- LuCuO2 (space group R-3m), -2.4% strain applied along the [1-100] axis: HSE06 calculated band gap 3.80 eV
- CaGaGe (space group P63/mmc), in the CaGaPb lattice: WC calculated band gap 0.00 eV
- Hf5Ir4Co (space group P4/mmm): HSE12s (remark: not the ground state) calculated band gap 0.00 eV
- W4Mo3 (space group R-3m): PBEsol+DMFT calculated band gap 0.00 eV